Relaxed structures from a DFT study of interstitial H in amorphous In-Ga-Sn oxide (In:Ga:Sn = 1:1:1)

They can include metastable forms and reference structures, such as a clean host or a free molecule. Learned potentials proposed many of the starting structures, and made any amorphous part.

A periodic cell (Ga19HIn19O95Sn19, charge +1), relaxed in HSE06:
153
Lattice="12.4756 0 0 0 12.4756 0 0 0 12.4756" pbc="T T T"
O 1.637 0.214 0.046
O 11.967 2.655 0.006
O 8.153 7.462 0.015
O 0.012 10.017 0.133
Sn 9.872 6.377 0.179
O 11.166 0.246 0.306
In 2.085 10.475 0.292
O 3.456 5.776 0.355
Sn 7.58 1.43 0.616
O 4.251 1.809 0.637
Sn 4.046 3.82 0.602
Sn 0.499 4.24 0.62
O 3.889 11.523 0.849
O 2.123 3.109 0.922
In 4.639 7.491 0.937
O 11.559 5.609 0.996
O 9.552 10.243 1.024
Ga 10.557 1.868 1.119
Ga 7.08 4.689 1.129
O 6.335 12.456 1.097
O 8.93 4.933 1.311
O 2.943 8.654 1.353
O 5.918 9.165 1.385
Sn 2.566 1.146 1.549
Sn 11.267 9.254 1.593
In 7.973 8.861 1.706
O 6.086 6.091 1.84
O 9.037 0.792 1.933
O 6.965 2.914 1.873
Sn 5.463 10.967 2.061
O 9.801 7.892 2.347
O 1.189 5.16 2.35
O 0.769 1.265 2.463
O 11.177 3.106 2.46
O 0.224 8.069 2.49
O 1.657 10.773 2.48
O 4.276 3.805 2.633
Ga 12.257 6.302 2.611
Ga 1.883 8.967 2.825
Ga 9.748 4.306 3.037
O 7.432 10.564 3.048
O 3.836 0.936 3.136
In 5.542 2.155 3.216
O 11.348 10.45 3.311
Ga 8.375 12.17 3.266
In 0.311 11.964 3.525
O 10.842 5.78 3.647
Ga 0.067 2.541 3.676
O 7.42 7.844 3.695
In 2.793 4.753 3.754
O 4.673 10.813 3.817
O 6.806 0.53 3.934
O 8.292 5.374 3.871
In 6.178 6.203 3.937
O 4.13 6.434 3.964
O 9.153 2.911 4.176
Sn 9.355 7.149 4.219
O 1.36 3.441 4.594
O 2.156 8.755 4.607
O 9.541 12.04 4.705
Sn 3.581 12.132 4.745
O 1.826 0.409 4.782
O 11.807 1.248 4.768
O 9.252 9.08 4.994
O 5.926 2.95 5.126
In 7.038 9.362 5.063
In 7.747 3.858 5.348
O 1.846 5.995 5.25
Sn 10.654 10.421 5.34
O 4.999 8.65 5.547
In 9.91 1.52 5.589
Sn 3.404 7.373 5.596
Ga 6.581 0.168 5.733
O 0.068 11.22 5.675
O 11.538 4.059 5.89
O 6.72 5.567 5.936
O 4.767 0.742 6.033
O 11.935 8.821 6.004
O 9.898 6.681 6.105
O 3.653 4.163 6.248
O 3.14 10.784 6.202
Sn 0.927 4.586 6.322
Sn 1.327 9.68 6.311
O 6.301 10.907 6.308
In 0.675 0.697 6.475
O 7.993 1.002 6.488
Sn 4.772 2.626 6.806
Ga 4.705 9.956 6.814
O 9.065 3.22 6.903
O 7.402 8.234 6.9
Sn 10.273 4.901 7.14
O 2.263 8.083 7.104
O 4.548 6.663 7.186
Ga 11.139 7.713 7.183
O 0.904 2.717 7.347
O 10.02 10.723 7.302
O 11.293 1.062 7.557
O 11.888 6.121 7.636
Sn 6.642 6.502 7.699
H 1.795 2.669 7.75
O 2.112 0.425 7.905
Ga 7.984 2.023 8.043
O 1.663 5.095 8.148
O 6.192 2.407 8.201
Sn 3.671 5.155 8.167
O 8.672 5.587 8.232
In 8.726 9.179 8.171
O 1.215 10.14 8.285
O 3.529 2.998 8.436
O 4.333 9.542 8.558
Ga 11.967 2.395 8.806
O 5.631 5.002 8.833
O 10.485 8.317 8.783
O 11.093 4.021 8.888
In 10.757 11.938 8.873
O 8.544 0.556 9.169
In 2.406 8.469 9.191
O 6.983 7.605 9.383
Sn 2.094 11.64 9.38
O 7.65 10.189 9.523
O 8.434 3.086 9.671
In 12.371 5.757 9.666
O 3.27 6.53 9.727
Ga 9.106 4.855 9.875
Ga 2.801 2.313 9.968
O 0.597 7.721 10.02
In 5.743 9.361 10.034
O 0.938 2.265 10.077
O 0.247 11.992 10.075
O 10.935 1.379 10.159
Ga 7.492 11.86 10.197
O 3.333 0.597 10.337
In 6.277 3.596 10.301
O 10.389 10.683 10.536
Ga 9.196 1.684 10.669
In 11.664 9.025 10.725
O 2.579 10.148 10.679
O 5.807 11.37 10.702
O 10.425 5.686 10.839
O 3.529 3.748 10.982
O 7.656 5.235 10.974
Ga 2.788 5.535 11.14
Ga 6.998 6.933 11.115
O 6.522 1.692 11.316
O 1.01 5.101 11.347
Sn 0.09 0.968 11.475
O 5.425 7.828 11.481
O 8.529 12.469 11.666
In 4.829 0.284 11.806
Ga 9.989 11.418 12.196
O 5.826 4.255 12.304
O 9.186 2.457 12.379
O 10.902 8.042 12.4

A periodic cell (Ga19HIn19O95Sn19, charge +1), relaxed in r2SCAN:
153
Lattice="12.4756 0 0 0 12.4756 0 0 0 12.4756" pbc="T T T"
O 1.689 0.195 0.024
O 8.156 7.494 0.017
Sn 9.835 6.354 0.161
O 11.207 0.249 0.271
O 0.095 10.039 0.295
In 2.146 10.44 0.288
Sn 3.992 3.923 0.448
O 4.165 1.89 0.453
Sn 7.59 1.442 0.576
O 3.392 5.904 0.642
Sn 0.363 4.26 0.675
O 3.982 11.397 0.689
O 2.055 3.198 0.753
In 4.719 7.517 0.986
O 9.589 10.247 1.032
Ga 10.565 1.86 1.072
O 11.465 5.65 1.115
Ga 7.057 4.683 1.164
O 6.216 0.235 1.293
O 6.005 9.154 1.286
O 8.894 4.946 1.367
O 2.952 8.68 1.391
Sn 2.489 1.329 1.472
Sn 11.281 9.222 1.625
In 8.027 8.857 1.712
O 9.049 0.787 1.914
O 6.984 2.916 1.861
O 6.075 6.064 1.905
Sn 5.544 10.962 1.925
O 0.674 1.315 2.362
O 11.149 3.157 2.379
O 1.109 5.078 2.435
O 9.813 7.897 2.417
O 4.159 3.638 2.504
O 0.227 8.027 2.562
Ga 12.224 6.261 2.751
O 1.843 10.784 2.845
O 3.791 0.717 2.919
Ga 1.899 8.843 2.876
Ga 9.698 4.314 3.042
O 7.461 10.59 2.966
In 5.486 2.011 3.054
O 11.366 10.437 3.325
Ga 8.347 12.211 3.28
In 0.184 12.051 3.497
Ga 12.464 2.6 3.626
O 7.362 7.823 3.708
O 4.797 10.599 3.703
In 2.809 4.631 3.785
O 10.784 5.744 3.75
O 6.747 0.494 3.99
O 8.247 5.362 3.987
In 6.168 6.119 4.014
O 4.125 6.321 4.069
O 9.182 2.879 4.158
Sn 3.217 11.637 4.17
Sn 9.315 7.166 4.285
O 1.348 3.295 4.546
O 2.184 8.636 4.646
O 1.846 0.434 4.676
O 11.778 1.244 4.685
O 9.53 12.051 4.704
O 5.873 2.954 4.945
O 9.179 9.12 5.017
In 6.918 9.346 5.033
O 1.758 5.931 5.3
In 7.745 3.745 5.368
Sn 10.629 10.429 5.361
In 9.932 1.491 5.629
O 4.925 8.508 5.702
O 0.062 11.25 5.678
Ga 6.501 0.163 5.78
Sn 3.358 7.153 5.765
O 3.356 3.965 5.937
O 11.729 4.004 5.998
O 11.891 8.815 6.012
O 3.089 10.8 6.045
O 6.549 5.341 6.066
O 9.903 6.706 6.153
O 4.756 0.891 6.293
Sn 1.295 9.644 6.255
O 6.197 10.89 6.282
In 0.752 0.792 6.372
Sn 1.235 4.337 6.424
O 7.926 1.051 6.468
Sn 4.844 2.957 6.698
H 4.09 0.41 6.832
O 7.375 8.115 6.823
Ga 4.596 9.95 6.783
O 9.176 3.191 6.883
Sn 10.377 4.901 7.108
O 2.237 8.094 7.152
Ga 11.123 7.733 7.253
O 9.985 10.722 7.309
O 4.431 6.384 7.396
O 11.314 1.02 7.477
O 1.035 2.593 7.494
O 11.877 6.172 7.731
O 2.302 0.385 7.811
Sn 6.658 6.428 7.762
Ga 8.028 2.081 8.026
O 6.358 2.826 8.024
In 8.614 9.162 8.13
O 8.689 5.55 8.221
O 1.168 10.191 8.223
O 1.733 5.083 8.352
O 3.806 3.106 8.481
O 4.215 9.786 8.573
Ga 11.961 2.396 8.72
O 10.389 8.363 8.815
In 10.854 11.888 8.84
Ga 2.448 1.949 8.945
O 11.069 4.005 8.919
Sn 3.692 5.178 8.911
O 8.487 0.598 9.163
O 5.733 5.226 9.226
In 2.28 8.512 9.2
O 7.462 10.319 9.298
O 7.053 7.688 9.378
Sn 2.192 11.535 9.352
O 8.491 3.101 9.682
In 12.447 5.697 9.676
Ga 9.221 4.852 9.857
O 0.931 2.255 10.003
O 3.214 6.862 10.029
O 0.512 7.743 10.018
In 5.663 9.386 10.044
O 0.329 11.982 10.009
O 3.304 0.596 10.114
O 10.95 1.307 10.096
Ga 7.451 11.892 10.191
In 6.42 3.611 10.339
O 10.378 10.697 10.546
Ga 9.236 1.659 10.633
In 11.509 8.952 10.677
O 2.584 10.082 10.703
O 10.511 5.705 10.849
O 3.491 4.343 10.887
O 5.849 11.334 10.902
O 7.838 5.27 11.068
Ga 7.02 6.92 11.086
O 6.508 1.673 11.261
Sn 0.149 0.978 11.413
O 0.894 5.332 11.536
Ga 2.612 5.931 11.463
O 5.44 7.799 11.47
In 4.697 0.354 11.672
O 8.514 12.449 11.677
Ga 10.002 11.432 12.212
O 9.197 2.462 12.334
O 5.843 4.31 12.285
O 11.927 2.67 12.39
O 10.895 8.044 12.43

A periodic cell (Ga19HIn19O95Sn19, charge +1), relaxed in HSE06:
153
Lattice="12.4756 0 0 0 12.4756 0 0 0 12.4756" pbc="T T T"
O 1.692 0.22 0.017
O 8.185 7.517 0.006
O 11.201 0.267 0.239
Sn 9.847 6.37 0.17
In 2.163 10.437 0.294
O 4.153 1.895 0.444
Sn 3.999 3.923 0.454
O 0.15 10.129 0.496
Sn 7.591 1.437 0.579
O 3.414 5.907 0.619
Sn 0.381 4.27 0.664
O 3.991 11.39 0.687
O 2.065 3.209 0.769
In 4.721 7.529 0.986
O 9.613 10.247 1.022
Ga 10.562 1.863 1.057
O 11.47 5.641 1.097
Ga 7.053 4.686 1.185
O 6.228 0.203 1.252
O 6.012 9.156 1.317
O 8.893 4.957 1.355
O 2.966 8.685 1.42
Sn 2.487 1.337 1.465
In 8.041 8.883 1.704
Sn 11.294 9.24 1.651
O 9.043 0.792 1.911
O 6.973 2.906 1.858
O 6.076 6.077 1.911
Sn 5.547 10.964 1.93
O 0.687 1.288 2.373
O 11.136 3.136 2.383
O 1.119 5.101 2.407
O 9.809 7.922 2.423
O 4.161 3.651 2.504
O 0.22 8.026 2.584
Ga 12.225 6.262 2.733
O 3.781 0.748 2.918
Ga 1.892 8.852 2.892
O 1.867 10.784 2.916
Ga 9.698 4.312 3.037
O 7.469 10.597 2.959
In 5.481 2.035 3.075
Ga 8.348 12.215 3.276
O 11.363 10.444 3.362
In 0.205 12.035 3.514
Ga 12.456 2.566 3.617
O 10.776 5.752 3.718
O 7.374 7.832 3.719
O 4.812 10.661 3.711
In 2.804 4.632 3.786
O 6.75 0.508 3.983
O 8.24 5.367 3.961
In 6.169 6.143 4.014
O 4.134 6.297 4.101
O 9.18 2.899 4.179
Sn 3.225 11.669 4.183
Sn 9.311 7.16 4.272
O 1.313 3.33 4.512
O 1.85 0.447 4.7
O 11.773 1.229 4.694
O 2.166 8.606 4.662
O 9.521 12.046 4.709
O 5.884 2.965 4.96
In 6.918 9.33 5.045
O 9.195 9.101 5.058
O 1.785 5.906 5.33
In 7.745 3.773 5.373
Sn 10.636 10.432 5.363
In 9.922 1.488 5.622
O 4.916 8.507 5.697
O 0.074 11.238 5.691
Ga 6.52 0.154 5.77
Sn 3.358 7.146 5.775
O 3.339 3.891 5.913
O 11.735 4.008 6.031
O 6.595 5.394 6.048
O 11.892 8.829 6.039
O 3.093 10.792 6.031
O 9.901 6.664 6.121
O 4.77 0.872 6.287
Sn 1.305 9.636 6.259
O 6.212 10.88 6.281
In 0.75 0.77 6.387
Sn 1.243 4.303 6.413
O 7.937 1.034 6.475
Sn 4.831 2.928 6.693
H 4.109 0.393 6.825
O 7.353 8.129 6.838
Ga 4.591 9.944 6.781
O 9.168 3.19 6.881
Sn 10.375 4.885 7.126
Ga 11.088 7.707 7.208
O 2.264 8.108 7.163
O 10.001 10.743 7.313
O 4.43 6.343 7.379
O 11.323 1.008 7.484
O 1.034 2.573 7.487
O 11.839 6.173 7.747
O 2.3 0.372 7.823
Sn 6.653 6.422 7.767
Ga 8.01 2.087 8.021
O 6.348 2.832 7.985
In 8.587 9.234 8.06
O 8.688 5.545 8.215
O 1.186 10.194 8.221
O 1.733 5.061 8.336
O 3.791 3.097 8.466
O 4.231 9.788 8.572
Ga 11.961 2.388 8.715
O 10.3 8.337 8.746
In 10.906 11.879 8.849
Ga 2.446 1.933 8.947
O 11.079 4 8.933
Sn 3.688 5.163 8.9
O 8.439 0.621 9.172
O 5.722 5.191 9.203
In 2.24 8.509 9.212
O 6.995 7.67 9.37
O 7.524 10.274 9.395
Sn 2.193 11.532 9.361
O 8.485 3.118 9.684
In 12.468 5.668 9.654
Ga 9.204 4.876 9.86
O 0.926 2.254 9.998
O 3.185 6.849 10.005
O 0.459 7.731 9.98
In 5.665 9.391 10.031
O 0.343 12.014 9.997
O 3.299 0.585 10.119
O 10.94 1.3 10.091
Ga 7.451 11.893 10.199
In 6.431 3.632 10.368
O 10.434 10.673 10.539
Ga 9.225 1.661 10.623
In 11.336 8.805 10.567
O 2.557 10.075 10.703
O 10.487 5.765 10.833
O 5.818 11.365 10.832
O 3.507 4.339 10.885
O 7.816 5.291 11.058
Ga 7.024 6.948 11.09
O 6.514 1.696 11.283
Sn 0.153 0.988 11.41
O 0.903 5.326 11.521
Ga 2.626 5.915 11.451
O 5.451 7.834 11.486
In 4.7 0.361 11.675
O 8.527 12.436 11.67
Ga 10.026 11.422 12.193
O 9.191 2.449 12.329
O 5.844 4.313 12.305
O 11.948 2.675 12.402
O 10.925 8.06 12.438

A periodic cell (Ga19HIn19O95Sn19, charge +1), relaxed in r2SCAN:
153
Lattice="12.4756 0 0 0 12.4756 0 0 0 12.4756" pbc="T T T"
O 1.694 0.175 0.007
O 11.131 8.159 0.006
O 11.224 0.198 0.273
Sn 9.938 6.481 0.274
In 2.242 10.454 0.282
O 4.218 1.886 0.485
Sn 4 3.911 0.472
Sn 7.607 1.432 0.592
O 3.391 5.907 0.607
Sn 0.426 4.234 0.699
O 2.093 3.125 0.825
O 3.912 11.587 0.873
In 4.68 7.542 1.039
Ga 10.566 1.828 1.061
Ga 7.115 4.707 1.084
O 11.559 5.668 1.123
O 9.65 10.24 1.09
O 6.241 0.214 1.275
O 8.958 4.978 1.319
O 5.936 9.221 1.36
O 0.515 10.287 1.434
Sn 2.588 1.197 1.487
O 2.982 8.796 1.488
In 7.988 8.886 1.704
O 7.068 2.948 1.848
O 6.151 6.122 1.821
Sn 11.303 9.212 1.774
O 9.096 0.779 1.906
Sn 5.521 11.027 2.058
O 9.782 7.835 2.348
O 0.786 1.205 2.448
O 11.162 3.117 2.376
O 4.28 3.753 2.508
O 1.164 5.053 2.451
O 0.209 8.006 2.714
Ga 12.297 6.235 2.814
Ga 1.828 9.11 2.911
Ga 9.708 4.305 3.023
O 7.499 10.591 2.974
O 3.822 0.917 3.079
In 5.58 2.103 3.096
Ga 8.412 12.198 3.273
O 2.106 11.014 3.386
In 0.223 11.894 3.381
O 11.266 10.403 3.454
Ga 12.429 2.504 3.61
O 10.791 5.729 3.729
O 7.358 7.833 3.683
In 2.854 4.616 3.79
O 8.245 5.347 3.895
In 6.177 6.089 3.949
O 4.947 10.828 3.915
O 6.878 0.566 3.954
O 4.146 6.338 4.047
O 9.201 2.902 4.184
Sn 9.291 7.138 4.26
O 1.347 3.226 4.482
Sn 3.483 12.004 4.589
O 11.777 1.151 4.679
H 2.082 1.805 4.745
O 2.131 8.6 4.652
O 9.509 12.029 4.751
O 5.873 3.078 4.954
In 6.856 9.339 5.009
O 2.062 0.859 5.068
O 9.187 9.073 5.074
O 1.797 5.856 5.295
In 7.754 3.791 5.387
Sn 10.624 10.43 5.411
In 9.907 1.482 5.624
O 0.138 11.26 5.646
Ga 6.549 0.12 5.725
Sn 3.352 7.177 5.732
O 4.88 8.566 5.71
O 4.777 0.717 5.947
O 3.32 3.79 5.902
O 11.72 3.986 6.008
O 6.694 5.483 6
O 9.872 6.631 6.114
O 11.884 8.855 6.061
O 3.09 10.821 6.191
Sn 1.335 9.64 6.252
Sn 1.239 4.272 6.414
O 6.314 10.855 6.385
In 0.572 0.717 6.496
O 7.95 1.016 6.478
Sn 4.759 2.654 6.635
O 7.3 8.145 6.825
O 9.151 3.187 6.907
Ga 4.635 9.987 6.858
Sn 10.358 4.869 7.139
Ga 11.064 7.686 7.167
O 2.221 8.052 7.15
O 4.431 6.328 7.328
O 9.982 10.778 7.339
O 11.195 1.032 7.54
O 0.949 2.58 7.526
O 11.838 6.164 7.735
Sn 6.648 6.431 7.753
O 2.081 0.346 7.922
Ga 7.989 2.051 8.024
O 6.275 2.675 7.993
In 8.513 9.306 7.99
O 8.682 5.557 8.248
O 1.735 5.049 8.323
O 1.146 10.132 8.253
O 3.754 3.015 8.43
O 4.205 9.744 8.631
O 10.199 8.309 8.666
Ga 11.925 2.406 8.775
Sn 3.707 5.106 8.831
In 10.818 11.884 8.933
Ga 2.404 1.894 8.968
O 11.047 4.028 9.007
O 8.464 0.59 9.199
O 5.732 5.148 9.152
In 2.232 8.454 9.192
O 6.975 7.66 9.39
O 7.507 10.283 9.428
Sn 2.141 11.482 9.393
O 8.463 3.135 9.68
In 0.008 5.646 9.654
Ga 9.195 4.928 9.912
O 0.912 2.26 10.042
O 3.218 6.808 9.972
O 0.442 7.7 9.986
O 3.29 0.539 10.131
O 10.929 1.309 10.138
In 5.66 9.352 10.074
O 0.286 11.939 10.085
Ga 7.415 11.897 10.246
In 6.393 3.591 10.336
In 11.186 8.653 10.463
Ga 9.202 1.687 10.624
O 10.392 10.599 10.587
O 10.462 5.956 10.836
O 2.534 10.019 10.751
O 3.535 4.284 10.861
O 5.81 11.306 10.943
O 7.793 5.276 11.115
Ga 7.05 6.956 11.12
O 6.54 1.635 11.247
Sn 0.154 0.974 11.438
Ga 2.654 5.868 11.411
O 0.929 5.257 11.513
O 5.465 7.809 11.548
In 4.717 0.378 11.669
O 8.516 12.417 11.708
Ga 9.988 11.393 12.22
O 9.204 2.453 12.33
O 5.846 4.246 12.287
O 11.949 2.65 12.43
O 8.274 7.622 12.421

A periodic cell (Ga19HIn19O95Sn19, charge +1), relaxed in HSE06:
153
Lattice="12.4756 0 0 0 12.4756 0 0 0 12.4756" pbc="T T T"
O 1.675 0.182 0.026
O 11.1 8.143 0.01
O 11.214 0.211 0.264
Sn 9.925 6.458 0.259
In 2.257 10.447 0.285
O 4.199 1.887 0.469
Sn 4 3.913 0.474
Sn 7.596 1.435 0.596
O 3.407 5.912 0.593
Sn 0.431 4.244 0.676
O 2.09 3.14 0.808
O 3.937 11.551 0.836
In 4.687 7.549 1.039
Ga 10.554 1.834 1.055
O 11.541 5.647 1.106
O 9.671 10.237 1.079
O 6.261 0.146 1.182
Ga 7.089 4.712 1.16
O 8.935 4.981 1.333
O 5.956 9.208 1.385
O 0.533 10.237 1.415
Sn 2.567 1.229 1.473
O 2.992 8.791 1.497
In 8.006 8.899 1.721
Sn 11.309 9.208 1.774
O 9.078 0.78 1.897
O 7.025 2.929 1.855
O 6.123 6.126 1.878
Sn 5.528 11.018 2.044
O 11.135 3.098 2.389
O 1.147 5.047 2.435
O 9.782 7.864 2.381
O 0.787 1.203 2.463
O 4.233 3.738 2.505
O 0.201 7.993 2.707
Ga 12.279 6.227 2.789
Ga 1.818 9.104 2.904
O 3.807 0.913 3.046
Ga 9.7 4.305 3.035
O 7.503 10.598 2.971
In 5.546 2.123 3.125
Ga 8.406 12.201 3.269
O 2.089 11.009 3.388
In 0.23 11.908 3.42
O 11.296 10.404 3.458
Ga 12.42 2.504 3.608
O 10.78 5.732 3.711
O 7.374 7.842 3.72
In 2.836 4.622 3.797
O 6.863 0.573 3.928
O 8.241 5.358 3.91
O 4.935 10.854 3.885
In 6.177 6.127 3.993
O 4.148 6.312 4.091
O 9.185 2.915 4.201
Sn 9.298 7.138 4.267
O 1.333 3.233 4.478
Sn 3.474 12.003 4.561
O 11.776 1.162 4.697
H 2.072 1.793 4.738
O 2.121 8.599 4.654
O 9.525 12.029 4.734
O 5.87 3.102 4.953
O 2.054 0.853 5.057
O 9.206 9.068 5.099
In 6.883 9.324 5.054
O 1.811 5.845 5.319
In 7.745 3.804 5.402
Sn 10.633 10.432 5.41
In 9.896 1.481 5.615
Ga 6.539 0.13 5.702
Sn 3.35 7.174 5.743
O 4.885 8.557 5.708
O 0.141 11.265 5.657
O 4.77 0.735 5.904
O 3.305 3.76 5.891
O 11.732 4.009 6.022
O 6.715 5.508 6.014
O 9.901 6.627 6.105
O 11.896 8.876 6.084
Sn 1.346 9.647 6.25
O 3.096 10.823 6.165
Sn 1.245 4.259 6.417
O 6.297 10.864 6.359
In 0.581 0.721 6.504
O 7.952 1.004 6.462
Sn 4.748 2.652 6.62
Ga 4.628 9.983 6.844
O 9.151 3.19 6.902
O 7.305 8.159 6.868
Sn 10.367 4.87 7.144
O 2.238 8.069 7.149
Ga 11.078 7.686 7.167
O 4.433 6.311 7.33
O 9.998 10.777 7.343
O 11.21 1.021 7.547
O 0.944 2.577 7.526
O 11.831 6.166 7.751
Sn 6.642 6.427 7.768
O 2.079 0.346 7.934
O 6.272 2.685 7.917
Ga 7.97 2.053 8.006
In 8.551 9.3 8.004
O 8.698 5.559 8.237
O 1.183 10.14 8.249
O 1.742 5.036 8.32
O 3.745 3.011 8.416
O 4.232 9.711 8.618
O 10.228 8.315 8.674
Ga 11.921 2.4 8.774
Sn 3.71 5.092 8.826
In 10.839 11.882 8.933
Ga 2.408 1.888 8.979
O 11.055 4.027 9
O 5.73 5.112 9.135
O 8.428 0.602 9.186
In 2.242 8.46 9.192
O 6.948 7.633 9.399
Sn 2.127 11.494 9.409
O 7.572 10.225 9.487
In 0.021 5.651 9.646
O 8.453 3.136 9.674
Ga 9.199 4.923 9.895
O 0.902 2.245 10.041
O 3.21 6.796 9.955
O 0.449 7.704 9.983
O 10.913 1.305 10.138
In 5.678 9.351 10.054
O 0.282 11.954 10.084
O 3.274 0.535 10.151
Ga 7.436 11.874 10.22
In 6.42 3.638 10.396
In 11.204 8.654 10.477
Ga 9.181 1.681 10.618
O 10.43 10.601 10.589
O 2.511 10.027 10.746
O 10.458 5.929 10.844
O 5.789 11.347 10.822
O 3.553 4.286 10.865
O 7.795 5.29 11.088
Ga 7.05 6.965 11.135
O 6.537 1.691 11.281
Sn 0.144 0.977 11.441
Ga 2.668 5.864 11.402
O 0.939 5.262 11.502
O 5.477 7.84 11.557
In 4.736 0.376 11.673
O 8.518 12.419 11.682
Ga 9.987 11.399 12.211
O 9.192 2.441 12.33
O 5.845 4.298 12.326
O 11.959 2.65 12.445
O 8.267 7.598 12.455

A periodic cell (Ga19HIn19O95Sn19, charge -1), relaxed in r2SCAN:
153
Lattice="12.4756 0 0 0 12.4756 0 0 0 12.4756" pbc="T T T"
O 1.744 0.252 0.031
O 8.126 7.529 0.021
Sn 9.856 6.456 0.24
O 0.119 10.027 0.162
O 11.22 0.276 0.295
In 2.175 10.493 0.341
O 4.236 1.912 0.488
Sn 4.005 3.943 0.457
Sn 7.579 1.493 0.58
Sn 0.428 4.281 0.613
O 3.401 5.919 0.591
O 2.086 3.167 0.687
O 4.027 11.489 0.703
Ga 10.552 1.885 1.041
In 4.718 7.548 1.042
O 11.536 5.657 1.059
O 9.595 10.254 1.107
Ga 7.058 4.788 1.296
O 8.919 4.936 1.322
O 6.261 0.26 1.354
O 2.981 8.68 1.399
O 5.992 9.228 1.359
Sn 2.574 1.319 1.51
Sn 11.329 9.224 1.566
In 8.021 8.883 1.796
O 9.066 0.831 1.872
O 7.032 2.979 1.881
O 6.098 6.191 2.022
Sn 5.507 11.025 2.047
O 9.806 7.659 2.137
O 0.758 1.338 2.375
O 11.137 3.132 2.359
O 1.168 5.061 2.382
O 4.165 3.673 2.485
O 0.25 8.031 2.523
O 1.795 10.804 2.542
Ga 12.294 6.255 2.693
Ga 1.915 8.971 2.873
O 3.832 0.874 3.041
Ga 9.7 4.27 2.999
O 7.476 10.643 3.029
In 5.553 2.08 3.056
O 11.495 10.479 3.215
Ga 8.394 12.258 3.246
In 0.374 12.021 3.472
Ga 12.451 2.576 3.589
O 10.869 5.67 3.7
In 2.807 4.592 3.791
O 7.441 7.916 3.809
O 4.662 10.763 3.779
O 8.258 5.35 3.874
O 6.858 0.584 3.995
O 4.026 6.315 4.022
O 9.161 2.873 4.148
Sn 9.395 7.048 4.126
In 6.072 6.422 4.162
O 9.562 9.025 4.295
O 1.273 3.332 4.534
O 2.111 8.68 4.642
O 9.622 12.069 4.615
O 11.783 1.238 4.661
Sn 3.597 12.106 4.71
O 1.859 0.444 4.777
O 5.836 3.08 4.895
In 7.563 9.494 5.222
Sn 10.675 10.377 5.202
In 7.708 3.817 5.305
O 1.695 5.916 5.276
In 9.928 1.517 5.616
O 4.902 8.338 5.598
O 0.062 11.26 5.639
Sn 3.262 7.158 5.724
Ga 6.577 0.138 5.763
O 3.304 3.887 5.897
O 4.78 0.77 5.983
O 11.658 4.031 6.031
O 6.634 5.474 5.997
O 11.918 8.87 6.037
O 9.879 6.763 6.086
O 3.173 10.741 6.171
O 6.247 10.844 6.215
Sn 1.333 9.698 6.28
In 0.614 0.82 6.388
Sn 1.17 4.348 6.409
O 8.021 0.95 6.507
Sn 4.75 2.756 6.592
O 9.147 10.173 6.575
Ga 4.736 9.79 6.687
O 9.081 3.258 6.851
O 7.289 8.121 6.885
Sn 10.307 4.959 7.108
O 2.156 8.054 7.138
Ga 11.091 7.792 7.224
O 4.381 6.307 7.325
O 11.213 1.171 7.473
O 0.983 2.63 7.489
O 11.818 6.22 7.733
Sn 6.569 6.424 7.748
H 11.052 10.815 7.743
O 2.076 0.379 7.867
O 6.281 2.703 7.864
Ga 7.984 2.087 7.992
O 8.689 5.633 8.24
O 1.691 5.089 8.328
In 8.561 9.01 8.281
O 1.252 10.172 8.278
O 3.751 3.041 8.398
O 4.351 9.539 8.49
Ga 11.913 2.477 8.719
Sn 3.668 5.097 8.818
O 10.46 8.456 8.818
Ga 2.373 1.945 8.909
O 11.006 4.067 8.942
In 10.968 11.958 8.98
O 5.709 5.117 9.123
O 8.435 0.607 9.186
In 2.391 8.508 9.169
O 6.977 7.634 9.392
Sn 2.189 11.554 9.399
O 8.438 3.123 9.641
O 7.614 10.155 9.642
In 12.391 5.81 9.689
Ga 9.215 4.882 9.866
O 3.284 6.809 9.947
O 0.886 2.283 9.998
O 0.596 7.799 10.035
O 3.279 0.649 10.094
O 10.938 1.332 10.123
In 5.638 9.393 10.1
Ga 7.482 11.857 10.209
O 0.369 11.96 10.164
In 6.406 3.692 10.439
Ga 9.195 1.685 10.603
In 11.662 9.106 10.705
O 2.727 10.109 10.712
O 10.375 10.746 10.651
O 5.761 11.452 10.682
O 3.584 4.303 10.853
O 10.478 5.746 10.891
O 7.791 5.287 11.019
Ga 7.01 6.947 11.127
O 6.481 1.762 11.308
Ga 2.686 5.913 11.39
Sn 0.181 1.022 11.462
O 0.962 5.309 11.452
O 5.424 7.823 11.524
In 4.684 0.4 11.643
O 8.469 12.464 11.72
O 9.191 2.486 12.294
Ga 9.969 11.465 12.287
O 11.929 2.706 12.381
O 5.86 4.433 12.385
O 10.938 8.094 12.351
